Simulation summary

crystal; case; functional; remark; result
bare C54-phase TiSi2(001); reaction RuCpEt(CO)2 → Ru(C5H5)Et(CO)* + CO* (RuCpEt(CO)2 = dicarbonyl(cyclopentadienyl)(ethyl)ruthenium), lateral cell area: 1.57 nm²; r2SCAN+rVV10; "other bonds change too; the slab has a lower form"; "Ru–C separation at the saddle point for the bond that breaks 2.82 Å; lower bound on the imaginary frequency of the transition state 107 cm^-1"
clean (100) surface of TiN; "reaction Ru(dmbd)(CO)3 → Ru(dmbd)(CO)2* + CO* (dissociative adsorption; dmbd = 2,3-dimethylbutadiene), 1.16 nm² slab cell"; r2SCAN+rVV10; -; "R(Ru-C) in the transition-state geometry, bond broken 2.24 Å; lower bound on the imaginary frequency of the transition state 130 cm^-1"